DFT results

| Crystal | Space group | Case | Method | Remark | Result |
|---|---|---|---|---|---|
| I_Si defect 0.6 Å beneath the Ni-terminated (100) surface of δ-Ni2Si | - | shortest axis b, longest axis c, iodine relaxes out of the lattice site | BEEF-vdW on rescaled rev-vdW-DF2 geometries | the same calculation in rev-vdW-DF2 missed its lab check on pure metals; the clean slab may be magnetic | I-for-Si substitutional energy with μ(I) = E(HI, gas) − ½E(H2, gas) and μ(Si) = E(solid Si) per atom -0.22 eV |
| a-HfSiO4 | - | one Ne atom, diffusion-path bottleneck for a single cell, surrounding ring of 3 Hf, 2 Si and 5 O, nearest atom of the undisturbed glass 2.01 Å from the centre, closest gas–glass pair Ne–O at 2.39 Å, evaluated at the transition state | r2SCAN+rVV10 | a learned potential made the glass | harmonic wavenumber ν̃ of the highest-frequency guest mode in a rigid glass matrix 310 cm⁻¹; 2nd highest harmonic eigenfrequency of the guest with the glass immobilised 210 cm⁻¹ |
| IGZO (InGaZnO4) | P2/m | Re substitutional on Ga (ReGa), Ga and Zn ordered in rows, charge +3, spin 1/2, about Cs symmetry, nucleus: In with 6 O at 2.14 to 2.38 Å, 3.74 Å from the atom with the most spin | PBEsol on HSE06 geometries | the isotropic part lacks core polarization | ¹¹⁵In isotropic hyperfine constant 41.5 MHz; b(¹¹⁵In) (A∥ = a + 2b) 4.95 MHz |
| molybdenum interstitial in hydrogenated SiCN glass, 39 at.% hydrogen | - | q = +1 e, Fermi level in mid-gap, arithmetic mean over the global-minimum sites of the cells | HSE06 on r2SCAN geometries | not checked against measurements; the glass is a bond-switching model; the glass settled further in some cells | solution energy relative to a free Mo atom -1.82 eV |
| Zn/Si co-substituted wurtzite GaN with cation-site fractions of 8.33% Zn and 8.33% Si | - | film orientation (0001), -2% biaxial strain, Ga40Zn4Si4N48 simulation cell, one quasi-random structure | r2SCAN+rVV10 | the same calculation in HSE06 missed its lab check | computed band-gap energy (counting any defect levels) 2.0 eV |
| gas-phase dissociative electron attachment e⁻ + Hf(MeCp)2(OMe) → Hf(MeCp)(OMe) + MeCp⁻ | - | - | ωB97M-V//ωB97X-D3(BJ) | not checked against measurements; spin-contaminated | 0 K thermochemical threshold energy 2.73 eV |
| α-molybdenum ditelluride | - | Ru substitutional on Mo (RuMo) | DFT-HSE06 | - | most positive stable charge 1 e |
| single Zn atom on S-deficient freestanding monolayer 1H-MoS2, two neighbouring S atoms removed from the top surface | - | - | r2SCAN+rVV10 | this method missed its lab check | E_bind at the most favourable binding site, free-atom reference, positive when bound 1.05 eV; penetration transition-state energy vs. free atom 2.43 eV; energy change on moving one Zn atom from the bulk to its most stable site 0.63 eV; saddle-point energy for Zn permeation through the sheet, relative to bulk Zn 4.11 eV; ΔE_min (ref. adatom on pristine sheet) -0.86 eV; energy difference between the penetration transition state and an adatom on the pristine sheet, positive if the transition state is higher 2.62 eV |
| cyclo[C(CHCH2)CHCHCHCHCH](ads) on Ru(10-15) | - | - | r2SCAN+rVV10//rev-vdW-DF2 | the same calculation in rev-vdW-DF2 missed its lab check | Ead (negative = bound) -4.42 eV; formation energy referenced to gas-phase CH4 and H2 5.70 eV |
| In-Ga-Zn oxide (amorphous, 1:2:1 metal atomic ratio) | - | Ga atom (bonded to 4 O; 3.02 Å from the defect) at interstitial H (charge -1; as H on metal; nearest metals Ga at 1.7 Å, Zn at 1.7 Å, Ga at 2.5 Å, Zn at 2.7 Å and Ga at 3.0 Å) | HSE06 on r2SCAN geometries | such values missed their lab check; a learned potential made the glass; usually not the lowest form at this charge; includes a lasting rearrangement of the glass | C_Q(⁷¹Ga) -23.0 MHz |
| additional Na atom in carbon-doped oxide (SiCOH) with one methyl per Si atom | - | 0 charge state, average over supercells | HSE06 on r2SCAN geometries | not checked against measurements; the glass is a bond-switching model; charge or spin leaves the guest in some cells | energy barrier to migrate 10 Å from the most stable site 0.61 eV |
| clean C54 TiSi2(001) surface | - | reacted Ta(NtBu)(NEt2)3 (split into C12H29N3Ta (on Si and Ti) and C4H10N (on Si and Ti)), coverage 0.64 × 10¹⁴ cm⁻² | r2SCAN on r2SCAN+rVV10 geometries | the thin slab distorts; the surface is metastable, as it has a lower form; other products may be lower | work function after adsorption 3.17 eV |